{"compound": "Ba2MnS3", "space_group": "Pnma", "system": "neutral Mn vacancy, 48-atom cell", "method": "r²SCAN", "remark": "not the ground state", "average outward breathing displacement of the defect's nearest neighbours [Å]": 0.271, "largest displacement of a host atom [Å]": 0.314}
{"compound": "lithium copper oxide Li5CuO4", "space_group": "C2/m, monoclinic", "system": "neutral lithium-on-copper antisite defect (LiCu), 40-atom cell", "method": "r²SCAN", "average outward breathing displacement of the defect's nearest neighbours [Å]": 0.064, "largest displacement of a host atom [Å]": 0.150}